Computed values

HSE06-D3(BJ) on r2SCAN+rVV10 geometries predicts that an α-In2Se3 bilayer with outward-facing fourfold-coordinated sides along the AbBcA BaCcB → AbBcA CbAaC sliding path (P_⊥ = 1 GPa, sites bottom → top, anions uppercase) (remark: not checked against measurements; a layer's own planes slip at some shifts, so it may keep its form only by symmetry) has an electrostatic potential step change (top − bottom, in vacuum) of -42.4 mV and a switchable 2D polarisation (half the magnitude of the change in vertical dipole per unit area) of 0.188 pC/m.
ωB97M-V//ωB97X-D3(BJ) predicts that the reactant complex of the gas-phase protolysis CoCl2 + HI → CoClI + HCl (quartet) (remark: not checked against measurements) has a relative enthalpy at 298 K (vs. separated reactants) of -35.9 kJ mol⁻¹.
r²SCAN gives an O atom (neighbours Zn at 1.90 Å (which has 3 O), Zn at 1.90 Å (4 O), In at 2.06 Å (6 O); 3.2 Å from the defect) at an O vacancy holding one H (charge -1; as H on metal; the missing O was bonded to 1 In, 1 Ga and 1 Zn; nearest metals In at 1.7 Å, In at 2.0 Å, In at 2.3 Å, Zn at 2.3 Å and Zn at 3.7 Å) in amorphous In-Ga-Zn-O (In:Ga:Zn = 5:1:6) (remark: not checked against measurements; a learned potential made the glass; the structure isn't a minimum in HSE06; metals trap two of the electrons, and in HSE06 such forms are almost never as stable as charge +1; without the cell's charged background, about 0.2 eV higher per unit of positive charge; with the core hole its sign may differ) an initial-state oxygen 1s core-electron binding energy minus its mean value in the film without defects of -0.38 eV and an initial-state chemical shift of the O 1s XPS binding energy from the same atom's defect-free value of -0.56 eV.
HSE06 on r2SCAN geometries predicts that an O atom (bonded to 2 Ga and 2 Zn; 2.92 Å from the defect) at interstitial H (charge +1; as a hydroxyl; nearest metals Ga at 2.3 Å, Zn at 2.5 Å, Ga at 2.5 Å, Ga at 2.5 Å and Zn at 2.8 Å) in amorphous In-Ga-Zn-O (In:Ga:Zn = 1:4:1) (remark: such values missed their lab check; a learned potential made the glass) has a ¹⁷O QCC (C_Q) of -2.99 MHz.
PBE0-D3(BJ)//ωB97X-D3(BJ) predicts that the gas-phase dissociative electron attachment e⁻ + ZrF4(OH2) → ZrF3(OH2) + F⁻ (remark: not checked against measurements) has a reaction threshold energy from thermochemistry at 0 K of 3.36 eV.
B2GP-PLYP-D3(BJ)//ωB97X-D3(BJ) predicts that the gas-phase dissociative ionization e⁻ + GaHMeCl → GaHCl + CH3⁺ + 2 e⁻ (remark: not checked against measurements) has a reaction threshold energy from thermochemistry at 0 K of 12.93 eV.
transition-state theory on rev-vdW-DF2//r2SCAN+rVV10 gives the reaction O-AlMe(OiPr)* + H → O-Al(OiPr)* + CH4 (ligand's removal by a hydrogen atom; following O-H* + AlMe2(OiPr) → O-AlMe(OiPr)* + CH4; the grafted Al is bonded to one O and one OH of the surface) on α-cristobalite SiO2(101) with 4.9 Q3 silanols (single Si-OH) per nm² (1.63 nm² slab cell) (remark: not checked against measurements) a log rate (base 10, s⁻¹ per free site) with the gas at 1 Torr as the initial state, at 100 °C of -4.6, a log rate (base 10, s⁻¹ per free site) with the gas at 1 Torr as the initial state, at 200 °C of -2.7, a log rate (base 10, s⁻¹ per free site) with the gas at 1 Torr as the initial state, at 300 °C of -1.6 and a log rate (base 10, s⁻¹ per free site) with the gas at 1 Torr as the initial state, at 400 °C of -0.7.
r2SCAN + SOC + Boltzmann transport with a constant mean free path gives Li2AuIn (F-43m) (r2SCAN structure) (remark: the same calculation in r2SCAN missed its lab check) an apparent Hall density at T = 295 K based on the magnitude of the average R_H of 9.58 ×10²² cm⁻³ and a carrier Hall mobility normalised to a mean free path of 1 nm at 295 K of 0.649 cm²/(V s).
r²SCAN predicts that an O atom (bonded to 3 Ga; 3.08 Å from the defect) at an O vacancy holding one H (charge +1; as H on metal; the missing O was bonded to 3 Ga; nearest metals Ga at 1.8 Å, Ga at 2.2 Å, Ga at 2.4 Å, Ga at 3.3 Å and Ga at 3.5 Å) in amorphous oxide of Ga and Zn in the atomic ratio 5:1 (remark: such values missed their lab check; a learned potential made the glass) has a ¹⁷O QCC (C_Q) of 6.34 MHz and an asymmetry parameter η of the electric field gradient tensor of 0.18.
HSE06 on r2SCAN geometries predicts that an O atom (neighbours Zn at 1.88 Å (which has 3 O), Zn at 1.97 Å (4 O), Zn at 1.99 Å (4 O), In at 2.25 Å (6 O); 3.62 Å from the defect) at an O vacancy holding one H (charge -1; as H on metal; the missing O was bonded to 1 In and 2 Zn; nearest metals Zn at 1.8 Å, In at 2.1 Å, Zn at 2.8 Å, Zn at 2.8 Å and Zn at 3.0 Å) in amorphous In-Ga-Zn-O (In:Ga:Zn = 1:3:6) (remark: such values missed their lab check; a learned potential made the glass; it may ionize in a larger cell; metals trap two of the electrons, and in HSE06 such forms are almost never as stable as charge +1) has a ¹⁷O QCC (C_Q) of -1.73 MHz and an asymmetry parameter η of the electric field gradient tensor of 0.87.
r²SCAN predicts that an N vacancy in a stack of amorphous HfO2 and amorphous SiO2 between TiN(001) electrodes with 1.7 more O per nm² (4.2 Å inside the electrode from interface 1 (with the amorphous HfO2), at a site bonded to 6 Ti, 8.6×10¹³ per cm²) (remark: one site in one model; not checked against measurements) has a formation energy at the Fermi energy of the electrode, using the N2 molecule as the chemical potential reference of 2.94 eV.
ωB97X-D3(BJ) predicts that gaseous MgH(OEt)⁺ (doublet, cation of: ethoxohydridomagnesium) has a zero-point energy of 1.931 eV.
r²SCAN gives missing O atom with F added, near the boundary of amorphous HfO2 on amorphous In3GaZn2O8 (0.0 Å deep in a-HfO2, measured from interface 2) (remark: one site in one model; includes a wider rearrangement of the stack; a lower structure may be missing; not checked against measurements) an E_bind (> 0 if bound) relative to interstitial F 5.7 Å into amorphous HfO2, E_F at VBM (a-In3GaZn2O8) of 0.72 eV, an E_bind (> 0 if bound) relative to interstitial F 5.7 Å into amorphous HfO2, E_F at mid-gap (a-In3GaZn2O8) of 1.29 eV and a F binding energy relative to interstitial F 5.7 Å into a-HfO2, positive if bound, E_F at the CBM of a-In3GaZn2O8 of 1.29 eV.
PBEsol ΔSCF on r2SCAN+rVV10 geometries predicts that a C atom (in C4H4S; bonded to H, C and S, and to Al and Ru of the surface) of reacted thiophene (rearranged) on bare RuAl(110) (coverage 1.00 per nm²) (remark: not checked against measurements; other products may be lower) has a core-level C 1s binding-energy shift (relative to C bonded to H, C and S in gaseous thiophene, after adding the adsorbate-free surface's work function) of -1.44 eV.
scalar-relativistic MP2 predicts that an isolated neutral H–Ga atom pair (lowest electronic state obtained, classical binary collision, repulsive part of the potential only, energy in the centre-of-mass frame) (remark: not checked against measurements) has a transport cross-section σ_tr at E = 100 eV of 0.807 Å², a transport cross-section σ_tr at E = 300 eV of 0.359 Å², a transport cross-section σ_tr at E = 1000 eV of 0.130 Å² and a transport cross-section σ_tr at E = 3000 eV of 0.0403 Å².
ωB97M-V/SMD//B3LYP-D4 with no outer waters predicts that aqueous [NiCl3(H2O)3]⁻ (octahedral, triplet) has an IAO net charge q(Ni) of 1.28 e, an average Cl ligand charge (IAO) of -0.80 e, an average net charge per water ligand from IAO population analysis of 0.04 e, an IAO charge on the most positive H of 0.414 e and a spin population on Ni of 1.75.